Computed values

According to hybrid DFT (HSE06), CsRbHgGeSe4 [I222] has a hole mass (harmonic mean over directions) of 0.744 m_e and an energy of mixing from Rb2HgGeSe4 and Cs2HgGeSe4 in the I-42m structure of 1.753 meV/atom.
According to DFT (r2SCAN), SrLiAs [P4/nmm] has a formation energy of -1.2 eV per atom.